{"formula": "amorphous InGaZnO4 of low density (5.24 g/cm³)", "case": "Ga atom (bonded to 4 O at 1.81 to 1.90 Å) (the higher in coupling of 2 such), defect-free, quenched sample 4", "xc": "r2SCAN", "remark": "such values missed their lab check; a learned potential made the glass; the sign means little, as η is near 1", "quadrupole coupling C_Q of ⁷¹Ga [MHz]": 18.3, "field-gradient asymmetry η": 0.96}